DFT results

Within LDA (VWN), VSnS4 in Cmmm, #65 is found to have a density of electronic states g(E) within roughly 0.2 eV on either side of the Fermi level of 0.473 states/eV per atom, a spin polarization around the Fermi energy of 57.13 % and a largest atomic spin magnetic moment of 0.944 μ_B. Within DFT-PBE, SrBaRhO4 in I4mm, #107 (+2.4% biaxial strain in the (001) plane) (remark: doubtful) is found to have a density of electronic states g(E) within roughly 0.2 eV on either side of the Fermi level of 0.632 states/eV per atom, a spin polarization around the Fermi energy of -45.57 % and a largest atomic spin magnetic moment of 0.564 μ_B. Within DFT-PBE, BaCaCd4Sb4 in P2/m (+3% uniaxial strain along [010]) (remark: doubtful) is found to have a density of electronic states g(E) within roughly 0.2 eV on either side of the Fermi level of 0.039 states/eV per atom. Within DFT-PBEsol, RhPt in P4/mmm, #123 (+0.8% biaxial strain in the (110) plane) is found to have a density of electronic states g(E) within roughly 0.2 eV on either side of the Fermi level of 1.747 states/eV per atom, a strain energy Es of 2.075 meV atom⁻¹ and a mean in-plane stress σ∥ (positive = tensile) of 2.961 GPa. Within DFT-PBE, TiMoN in I41md, #109 (+2.4% uniaxial strain along [100], other dimensions held) is found to have a density of electronic states g(E) within roughly 0.2 eV on either side of the Fermi level of 0.844 states/eV per atom, a strain energy Es of 8.372 meV atom⁻¹ and a uniaxial stress σ (positive in tension) of 8.728 GPa. B2NAs in C2/m, #12 was studied in rev-vdW-DF2 (remark: doubtful: the cells may differ in a second way, such as a distortion that only some of them made, so their differences needn't come from the stated change), where its density of electronic states g(E) within roughly 0.2 eV on either side of the Fermi level equals 0.138 states/eV per atom. InSbNAs in P3m1 (on the lattice of InGaNAs) was studied in DFT-PBE, where its density of electronic states g(E) within roughly 0.2 eV on either side of the Fermi level equals 0.342 states/eV per atom. FeCoNi2 in R3m, #160 was studied in DFT-PBEsol, where its density of electronic states g(E) within roughly 0.2 eV on either side of the Fermi level equals 1.203 states/eV per atom, its spin polarization around the Fermi energy equals -73.85 % and its largest atomic spin magnetic moment equals 2.750 μ_B. TaMnGe4 in C2/m, #12 (+2.4% uniaxial strain along [010]) was studied in DFT-r2SCAN, where its density of electronic states g(E) within roughly 0.2 eV on either side of the Fermi level equals 0.376 states/eV per atom, its spin polarization around the Fermi energy equals 7.20 % and its largest atomic spin magnetic moment equals 2.818 μ_B. Hf2S in P63/mmc, #194 (+1.5% biaxial strain in the (11-20) plane) was studied in DFT-PBE, where its density of electronic states g(E) within roughly 0.2 eV on either side of the Fermi level equals 0.445 states/eV per atom, its strain energy Es equals 6.819 meV atom⁻¹ and its mean in-plane stress σ∥ (positive = tensile) equals 3.782 GPa. Within DFT-PBE, B2 NiAl in Pm-3m, #221 (-3% biaxial strain in the (110) plane, other dimensions held) is found to have a density of electronic states g(E) within roughly 0.2 eV on either side of the Fermi level of 0.404 states/eV per atom, an average vF of 7.119 10⁵ m/s, a strain energy Es of 29.30 meV atom⁻¹ and a mean in-plane stress σ∥ (positive = tensile) of -13.65 GPa. Within rev-vdW-DF2, CoAgTe4 in P2/m, #10 (+0.75% biaxial strain in the (001) plane) is found to have a density of electronic states g(E) within roughly 0.2 eV on either side of the Fermi level of 0.560 states/eV per atom, a strain energy Es of 0.723 meV atom⁻¹ and a mean in-plane stress σ∥ (positive = tensile) of 0.655 GPa. Within DFT-PBEsol, BaSrTiNbO6 in F-43m, #216 is found to have a density of electronic states g(E) within roughly 0.2 eV on either side of the Fermi level of 0.206 states/eV per atom. Within DFT-PBEsol, C49 TiSi2 in Cmcm (+0.75% biaxial strain in the (001) plane) (remark: doubtful: the average over energy may be far from the value at the Fermi level itself, and can even change the other way) is found to have a density of electronic states g(E) within roughly 0.2 eV on either side of the Fermi level of 0.268 states/eV per atom. Within DFT-PBEsol, TaSiC2 in R3m, #160 is found to have a density of electronic states g(E) within roughly 0.2 eV on either side of the Fermi level of 0.385 states/eV per atom and an average vF of 3.732 10⁵ m/s. TiCuAl2 in R3m, #160 was studied in SCAN, where its density of electronic states g(E) within roughly 0.2 eV on either side of the Fermi level equals 0.547 states/eV per atom. Within DFT-PBE, HfN in F-43m, #216 is found to have a density of electronic states g(E) within roughly 0.2 eV on either side of the Fermi level of 0.314 states/eV per atom. Within DFT-PBEsol, Ge5C in P3m1, #156 is found to have a density of electronic states g(E) within roughly 0.2 eV on either side of the Fermi level of 0.095 states/eV per atom. MnCoPd3Ni3 in P-4m2, #115 was studied in PW91, where its density of electronic states g(E) within roughly 0.2 eV on either side of the Fermi level equals 1.096 states/eV per atom, its spin polarization around the Fermi energy equals -66.42 % and its largest atomic spin magnetic moment equals 3.707 μ_B. CaCu5-type YNi5 (+1% biaxial strain in the (0001) plane) was studied in DFT-PBEsol, where its density of electronic states g(E) within roughly 0.2 eV on either side of the Fermi level equals 1.056 states/eV per atom, its spin polarization around the Fermi energy equals -21.99 %, its largest atomic spin magnetic moment equals 0.329 μ_B, its strain energy Es equals 2.385 meV atom⁻¹ and its mean in-plane stress σ∥ (positive = tensile) equals 3.023 GPa. Ti2PtPdSi4 in Pm (-2.4% biaxial strain in the (100) plane) was studied in WC, where its density of electronic states g(E) within roughly 0.2 eV on either side of the Fermi level equals 0.394 states/eV per atom, its strain energy Es equals 9.871 meV atom⁻¹ and its mean in-plane stress σ∥ (positive = tensile) equals -3.846 GPa. Within SCAN, ZrWGe in P3m1, #156 is found to have a density of electronic states g(E) within roughly 0.2 eV on either side of the Fermi level of 0.487 states/eV per atom and an average vF of 3.971 10⁵ m/s. Ba2HfRuO6 in P4/mmm, #123 (+0.8% biaxial strain in the (001) plane) was studied in DFT (LDA) (remark: not the ground state), where its density of electronic states g(E) within roughly 0.2 eV on either side of the Fermi level equals 0.498 states/eV per atom and its largest atomic spin magnetic moment equals 0.001 μ_B. Within DFT-r2SCAN, IrCu in P-6m2, #187 is found to have a density of electronic states g(E) within roughly 0.2 eV on either side of the Fermi level of 1.141 states/eV per atom and an average vF of 3.192 10⁵ m/s. Na3Hg in Fm-3m, #225 (at 6 GPa) was studied in DFT-PBEsol, where its density of electronic states g(E) within roughly 0.2 eV on either side of the Fermi level equals 0.382 states/eV per atom and its average vF equals 8.370 10⁵ m/s. TiTaSi4 in Amm2 was studied in DFT-PBEsol, where its density of electronic states g(E) within roughly 0.2 eV on either side of the Fermi level equals 0.434 states/eV per atom. Within AM05, Ni3Si in Pm-3m (+2% biaxial strain in the (001) plane, other dimensions held) (remark: doubtful) is found to have a density of electronic states g(E) within roughly 0.2 eV on either side of the Fermi level of 0.479 states/eV per atom. Ag2CoBi in Fm-3m, #225 was studied in DFT-PBE (remark: doubtful), where its density of electronic states g(E) within roughly 0.2 eV on either side of the Fermi level equals 1.250 states/eV per atom, its average vF equals 2.074 10⁵ m/s and its spin polarization around the Fermi energy equals -76.69 %. Within DFT-PBE, Sr2TiVO6 in P4/mmm, #123 (+1.6% biaxial strain in the (100) plane) is found to have a density of electronic states g(E) within roughly 0.2 eV on either side of the Fermi level of 0.252 states/eV per atom, a spin polarization around the Fermi energy of 78.58 %, a largest atomic spin magnetic moment of 0.836 μ_B, a strain energy Es of 6.257 meV atom⁻¹ and a mean in-plane stress σ∥ (positive = tensile) of 5.333 GPa. Within DFT-r2SCAN, PbGe4 in I-4m2 (+3.6% biaxial strain in the (001) plane, other dimensions held) is found to have a density of electronic states g(E) within roughly 0.2 eV on either side of the Fermi level of 0.107 states/eV per atom. HfCoCuAl in Pmm2, #25 was studied in DFT (LDA), where its density of electronic states g(E) within roughly 0.2 eV on either side of the Fermi level equals 0.691 states/eV per atom and its average vF equals 3.671 10⁵ m/s. Zr2CO in P4/mmm, #123 was studied in DFT-r2SCAN, where its density of electronic states g(E) within roughly 0.2 eV on either side of the Fermi level equals 0.356 states/eV per atom, its average vF equals 7.619 10⁵ m/s, its arithmetic mean of the Voigt and Reuss shear moduli equals 139.5 GPa, its Young's modulus E in the Hill approximation equals 348.4 GPa, its elastic stiffness c11 equals 398.0 GPa and its elastic stiffness c12 equals 199.9 GPa.